Task: estimate the hybrid DFT (HSE06) result for cubic AsNiSc [F$\bar{4}$3m].
Answer: enthalpy of formation -1.14 eV/atom

Task: estimate the r2SCAN+rVV10 result for rhombohedral As$_4$Ba$_2$BrPr$_3$ [R$\bar{3}$m].
Answer: enthalpy of formation -1.79 eV/atom

Task: estimate the DFT (r2SCAN) result for luzonite-type In$_{0.25}$Ga$_{0.75}$P [P$\bar{4}$3m].
Answer: enthalpy of formation -0.46 eV/atom

Q: What does r2SCAN+rVV10 give for rhombohedral In$_3$Li$_3$PdPt$_3$SnTi$_4$ [R3m]?
A: The enthalpy of formation is -0.71 eV/atom.